## fresnoite-type Cs2V3O8
r2SCAN+U results
E_VBM − E_VBM(opposite spin): 1.95 eV
opposite-spin conduction band edge above the CBM: 0.04 eV

## C17H14ClCuN5O2 (P-1, No. 2)
r2SCAN+rVV10 results
E_VBM − E_VBM(opposite spin): 0.08 eV
opposite-spin conduction band edge above the CBM: 0.78 eV

## LaMnFeO5 (Pbam, No. 55)
r2SCAN+U results
E_VBM − E_VBM(opposite spin): 0.66 eV
opposite-spin conduction band edge above the CBM: 0.69 eV

## C30H14CuF8O4 (P-1, No. 2)
r2SCAN+rVV10 results
E_VBM − E_VBM(opposite spin): 0.42 eV
opposite-spin conduction band edge above the CBM: 0.71 eV

## CoPt(NH3)4(C2O4)2·4H2O (I222, No. 23)
r2SCAN+U+rVV10 results
E_VBM − E_VBM(opposite spin): 0.02 eV
opposite-spin conduction band edge above the CBM: 0.01 eV

## RbCaCrCl6 (P-31c, No. 163)
r2SCAN+U+rVV10 results
E_VBM − E_VBM(opposite spin): 0.28 eV
opposite-spin conduction band edge above the CBM: 1.32 eV

## Ba4ZnPu3O12 (P-1)
r2SCAN+U results
E_VBM − E_VBM(opposite spin): 0.44 eV
opposite-spin conduction band edge above the CBM: 0.02 eV

## EuY2TaO7 (Cmcm)
r²SCAN results
E_VBM − E_VBM(opposite spin): 0.50 eV
opposite-spin conduction band edge above the CBM: 3.10 eV

## BiCu2Cl6 (C2, No. 5)
r2SCAN+U+rVV10 results
E_VBM − E_VBM(opposite spin): 0.36 eV
opposite-spin conduction band edge above the CBM: 2.61 eV

## K4Ce3PuS8 (R-3m, No. 166)
r2SCAN+rVV10 results
E_VBM − E_VBM(opposite spin): 0.05 eV
opposite-spin conduction band edge above the CBM: 0.57 eV

## Sb5(PO4)6 (P1, No. 1)
r²SCAN results
E_VBM − E_VBM(opposite spin): 0.91 eV
opposite-spin conduction band edge above the CBM: 1.76 eV

## Na2NpF8 (I4/mmm)
r2SCAN+U results
E_VBM − E_VBM(opposite spin): 0.68 eV
opposite-spin conduction band edge above the CBM: 0.84 eV

## CaInVCl6 (P312, No. 149)
r2SCAN+U+rVV10 results
E_VBM − E_VBM(opposite spin): 0.00 eV
opposite-spin conduction band edge above the CBM: 1.20 eV

## BaCu2MnCl8 (C2/m)
r2SCAN+U+rVV10 results
E_VBM − E_VBM(opposite spin): 0.38 eV
opposite-spin conduction band edge above the CBM: 3.79 eV

## K2Mn3O7 (P-1, No. 2)
r2SCAN+U results
E_VBM − E_VBM(opposite spin): 0.53 eV
opposite-spin conduction band edge above the CBM: 0.49 eV

## zircon-type EuVO4
r²SCAN results
E_VBM − E_VBM(opposite spin): 0.35 eV
opposite-spin conduction band edge above the CBM: 2.66 eV

## CsK2PtO2 (Pnnm, No. 58)
r2SCAN+rVV10 results
E_VBM − E_VBM(opposite spin): 0.26 eV
opposite-spin conduction band edge above the CBM: 1.19 eV

## YbB2O4Cl (P-1, No. 2)
r²SCAN results
E_VBM − E_VBM(opposite spin): 0.06 eV
opposite-spin conduction band edge above the CBM: 5.51 eV

## SrNiIO6 (C2, No. 5)
r²SCAN results
E_VBM − E_VBM(opposite spin): 0.64 eV
opposite-spin conduction band edge above the CBM: 1.02 eV

## Na2Ni3F8 (C2/m)
r2SCAN+U results
E_VBM − E_VBM(opposite spin): 0.05 eV
opposite-spin conduction band edge above the CBM: 0.31 eV

## Cs5P2Br2 (Cmce, No. 64)
r2SCAN+rVV10 results
E_VBM − E_VBM(opposite spin): 0.18 eV
opposite-spin conduction band edge above the CBM: 1.06 eV

## Yb2NCl3 (P-1, No. 2)
r²SCAN results
E_VBM − E_VBM(opposite spin): 0.25 eV
opposite-spin conduction band edge above the CBM: 2.10 eV

## BaAuPuTe3 (Cmcm)
r2SCAN+rVV10 results
E_VBM − E_VBM(opposite spin): 0.45 eV
opposite-spin conduction band edge above the CBM: 0.76 eV

## SrCeO2I (Cmcm, No. 63)
r2SCAN+U results
E_VBM − E_VBM(opposite spin): 2.88 eV
opposite-spin conduction band edge above the CBM: 0.03 eV

## Li4ReO5 (P-1, No. 2)
r²SCAN results
E_VBM − E_VBM(opposite spin): 2.46 eV
opposite-spin conduction band edge above the CBM: 0.34 eV

## Y14Ge4O29F5 (P1, No. 1)
r²SCAN results
E_VBM − E_VBM(opposite spin): 0.23 eV
opposite-spin conduction band edge above the CBM: 4.09 eV

## Rb3Sc3PaS8 (R-3m)
r2SCAN+rVV10 results
E_VBM − E_VBM(opposite spin): 2.14 eV
opposite-spin conduction band edge above the CBM: 0.08 eV

## CsCrVI6 (P312, No. 149)
r2SCAN+U+rVV10 results
E_VBM − E_VBM(opposite spin): 0.70 eV
opposite-spin conduction band edge above the CBM: 1.87 eV

## K3La2CeS6 (C2/m)
r2SCAN+rVV10 results
E_VBM − E_VBM(opposite spin): 2.04 eV
opposite-spin conduction band edge above the CBM: 0.05 eV

## YbP5O14 (C2/c, No. 15)
r²SCAN results
E_VBM − E_VBM(opposite spin): 0.19 eV
opposite-spin conduction band edge above the CBM: 4.94 eV

## C8H12CoN2O4S (Pmc2_1, No. 26)
r2SCAN+rVV10 results
E_VBM − E_VBM(opposite spin): 0.61 eV
opposite-spin conduction band edge above the CBM: 1.51 eV

## Eu2(CN2)Cl2 (C2/m)
r²SCAN results
E_VBM − E_VBM(opposite spin): 3.57 eV
opposite-spin conduction band edge above the CBM: 0.41 eV